Calculated properties

crystal & system & method & shortest nonbonded W···B distance between adsorbate W and surface B [Å] & largest change in W-F bond length on adsorption [Å] \\
\hline
WF6 adsorbed on a free monolayer of h-BN & coverage 0.74 per nm², intact & r²SCAN+rVV10 & 4.00 & 0.001 \\